DFT results

When a Zn atom (bonded to 4 O; to 3 O without the defect; 3.43 Å from the defect) at an O vacancy holding one H (charge -1; as H on metal; the missing O was bonded to 2 In and 1 Ga; nearest metals Zn at 1.7 Å, In at 2.0 Å, In at 2.5 Å, Zn at 3.0 Å and Ga at 3.5 Å) in a-InGaZnO4 model prepared by cooling at 270 K/ps is calculated with r2SCAN (remark: not checked against measurements; a learned potential made the glass; it may ionize in a larger cell; metals trap two of the electrons, and in HSE06 such forms are almost never as stable as charge +1; without the cell's charged background, about 0.2 eV higher per unit of positive charge; with the core hole its sign may differ), the initial-state Zn 1s binding-energy shift (relative to its element's mean in the defect-free film) is -0.48 eV and the initial-state Zn 1s binding-energy shift (relative to the same atom without the defect) is -1.18 eV.